CH₃C(O)CHC(CH₂)O/Pt(111) adsorption system by r2SCAN+rVV10//rev-vdW-DF2 (remark: the same calculation in rev-vdW-DF2 missed its lab check) => formation energy (against CH4(g), H2O(g) and H2(g)) 5.31 eV
ZnO (P63mc) with Zr on 2.78% of the Zn sites (1.2×10²¹ cm⁻³), periodic array of neutral dopants, at the undoped r2SCAN lattice, no spin-orbit coupling by DFT (r2SCAN) (remark: not checked against measurements) => band velocity relative to the undoped band's (corrected for the array's band folding, at the Fermi surface) 0.98, spectral weight kept by the unfolded band (at the Fermi surface) 96 %, share of the band on Zr (at the Fermi surface) 1.2 %, share of the band on the replaced atom before doping (at the Fermi surface) 1.2 %
surface step Al(CH₃)₂* + TiCl₄* → Al(CH₃)₂Cl* + TiCl₃* on the aluminum-terminated (110) face of Al₃Ti by rev-vdW-DF2 (remark: this method missed its lab check; further bonds break past the saddle) => activation barrier from the separately adsorbed reactants 0.52 eV
[MoO₄]²⁻(aq) + C₄H₆O₆(aq) ⇌ [MoO₂(C₄H₃O₆)(OH)(H₂O)]²⁻(aq), ligand, in any protonation state: L-tartrate by LC-ωPBE-D3(BJ)/SMD//B3LYP-D4 with no outer waters (remark: not checked against measurements, and ωB97M-V/SMD's mean absolute error on binding constants is 8.1 log units) => log10 of the equilibrium constant at 25 °C 10.3
clean (110) surface of RuAl, Si atom (bonded to 4 Cl) of intact adsorbed SiCl4, surface coverage 1.00 nm⁻² by PBEsol ΔSCF on r2SCAN+rVV10 geometries (remark: its lab check passed, but had no case like this; at best metastable, as a reacted form is lower) => core-level Si 2p3/2 binding energy (from the Fermi level, calibrated to one measured line) 103.15 eV
4H-SiC, Co_Si center, minimum-energy configuration at every charge state by HSEsol (remark: the spin is unsure; not checked against measurements) => transition level above valence band (-1/-2) 1.93 eV, pressure coefficient of the transition level's height above the valence band (-1/-2) 9 meV/GPa, pressure coefficient of the transition level's depth below the conduction band (-1/-2) -7 meV/GPa
Sc-doped wurtzite GaN with Sc on 16.7% of cation sites, (0001) film biaxially strained by +2%, one Ga₄₀Sc₈N₄₈ SQS, P reversal in 48 f.u., lowest path found, path unconstrained by DFT (PBEsol) (remark: not checked against measurements) => switching barrier 85.8 meV per formula unit
single Ti-for-Nb substitution 0.7 Å under the terminating Si plane of NbSi₂(101̄2) by rev-vdW-DF2 => height of Ti above the clean surface's top atoms -0.72 Å, displacement of Ti from the lattice site 0.03 Å, distance from Ti to the nearest Si 2.53 Å, Bader charge of Ti 1.12 e, largest displacement of a host atom 0.05 Å
α-quartz SiO₂, Os_Si center, total spin moment of 2 μB in the -2 charge state and 3 μB in the -3 charge state by DFT (r2SCAN) (remark: an unsure charge correction) => mass-weighted displacement ΔQ between the charge states (-2/-3) 4.08 amu^½ Å, largest displacement of an atom between the charge states (-2/-3) 0.35 Å
bare W(110), reaction HfI4 → HfI3* + I*, 1.13 nm² cell by rev-vdW-DF2//r2SCAN+rVV10 (remark: not checked against measurements; other bonds change too) => reaction energy (from the separated reactants to the adsorbed products) -4.94 eV
the gas-phase ligand exchange MoOF4 + AlI3 → MoOF3I + AlFI2 by PBE0-D3(BJ)//ωB97X-D3(BJ) (remark: not checked against measurements) => reaction enthalpy at 298 K -7.0 kJ/mol
reaction Co(CH2CHCH2)(CO)3* → Co(CH2CHCH2)(CO)2* + CO* on Co/Si-terminated CoSi(100) precovered with 3.8 CO per nm², lateral cell area: 1.56 nm² by harmonic transition-state theory on r2SCAN+rVV10//rev-vdW-DF2 (remark: the same calculation in rev-vdW-DF2 missed its lab check on clean surfaces' barriers; the barrier may be too high, as the path starts above the reactants' lowest state; an earlier saddle may be higher; the slab's lower magnetic state isn't used) => log10 of the forward rate constant in s⁻¹ (200 °C) 7.0, log10 of the forward rate constant in s⁻¹ (300 °C) 8.3, log10 of the forward rate constant in s⁻¹ (400 °C) 9.3, log10 of the reaction probability per collision from the gas (300 °C, if the layer doesn't block it) 0.0